DFT results

the aqueous cleavage of the Si-O bond of Si(GeH3)3-OH (a cluster model of SiGe) by HF2⁻, 3 further explicit waters, etchant at 1 mol/L, associative path / ωB97M-V/C-PCM//B3LYP-D4 (remark: this method missed its lab check; in ωB97M-V/SMD it lies below a neighboring minimum, so is no barrier from that side) / Gibbs energy of the second transition state relative to the separated reactants (Si-O breaks and H transfer, 25 °C): 41.5 kJ/mol
acid hydrolysis of the Si–N bond of SiF₂-NH in the SiF₂NH(SiH₂NH)₃ ring (silicon nitride cluster model) with H₃O⁺ in aqueous solution, 3 further explicit waters, etchant at 1 mol/L, associative path / r2SCAN-D4/SMD//B3LYP-D4 (remark: this method missed its lab check; in ωB97M-V/SMD it lies below a neighboring minimum, so is no barrier from that side) / Gibbs energy of the second transition state relative to the separated reactants (H transfer, 25 °C): 9.6 kJ/mol